DFT results

| formula | space group | theory | remark | energy difference ΔE with respect to the Ama2 phase [meV per atom] |
|---|---|---|---|---|
| B2 WMo | Pm-3m | WC | doubtful: it includes the strain energy of another functional's geometry | -101.1 |
| hexagonal SiO2 | P6222, #180 | PBEsol+D3(BJ) | - | -1.29 |